r²SCAN+D4 run on Cs2K4I5Br [Amm2] finished: formation energy from the elements = -1.89 eV/atom
WC run on La3Cu [Imm2] (remark: doubtful: it includes the strain energy of another functional's geometry) finished: formation energy from the elements = 0.04 eV/atom